Calculated properties

At the DFT-PBEsol level, a (001)-oriented SiSn surface (Pmma) (18.1 Å slab, dangling bonds saturated with H) shows a distance between the slab's top and bottom atomic planes, not counting H of 16.26 Å and a smallest separation between two non-hydrogen atoms of 2.433 Å.
At the DFT-PBEsol level, Co2NiRuSi8 (I4/mmm) shows a theoretical band gap Eg of 0.00 eV.